Simulation summary

HSE06 run on ordered Hf0.5Zr0.5O2 [#7], Cr_Hf defect, polar orthorhombic phase, Hf and Zr in alternate (001) planes, charge 0, spin 1, about C1 symmetry, nucleus: Hf with 7 O at 2.03 to 2.40 Å, 3.48 Å from the atom with the most spin (remark: hardly checked against measurements for such a metal; the isotropic part lacks core polarization) finished: ¹⁷⁷Hf principal hyperfine coupling constant (smallest in magnitude) = 1.33 MHz, intermediate-magnitude principal value of the ¹⁷⁷Hf hyperfine tensor = 1.50 MHz, principal component of A(¹⁷⁷Hf) with the largest absolute value = 1.87 MHz
HSE06 run on monoclinic HfO2 [#14], nearest-neighbor Sr_Hf–S_O pair, charge -1, spin 1/2, on the O site with 3 Hf at a mean 2.08 Å, about C1 symmetry, nucleus: Hf with 7 O at 2.06 to 2.25 Å and 1 S at 2.73 Å, 2.73 Å from the atom with the most spin (remark: this charge is never the stable one; the isotropic part lacks core polarization) finished: ¹⁷⁷Hf principal hyperfine coupling constant (smallest in magnitude) = -10.7 MHz, intermediate-magnitude principal value of the ¹⁷⁷Hf hyperfine tensor = -11.3 MHz, principal component of A(¹⁷⁷Hf) with the largest absolute value = -11.9 MHz
HSE06 run on hexagonal La2O3 [#164], nearest-neighbor v_O–Hf_La pair, charge -3, spin 1, on the O site with 4 La at a mean 2.39 Å, about Cs symmetry, nucleus: Hf with 3 O at 2.04 Å, part of the defect, 3.44 Å from the atom with the most spin (remark: hardly checked against measurements for such a metal; the ground state is unsure; the isotropic part lacks core polarization) finished: ¹⁷⁷Hf principal hyperfine coupling constant (smallest in magnitude) = -74.7 MHz, intermediate-magnitude principal value of the ¹⁷⁷Hf hyperfine tensor = -77.1 MHz, principal component of A(¹⁷⁷Hf) with the largest absolute value = -85.9 MHz
HSE06 run on alpha-Al2O3 [R-3c], Hf on Al's site next to a vacancy of Al, charge -1, spin 1/2, about C1 symmetry, nucleus: Hf with 6 O at 1.89 to 2.23 Å, part of the defect, 7.06 Å from the atom with the most spin (remark: the isotropic part lacks core polarization) finished: ¹⁷⁷Hf principal hyperfine coupling constant (smallest in magnitude) = -0.03 MHz, intermediate-magnitude principal value of the ¹⁷⁷Hf hyperfine tensor = -0.10 MHz, principal component of A(¹⁷⁷Hf) with the largest absolute value = -0.12 MHz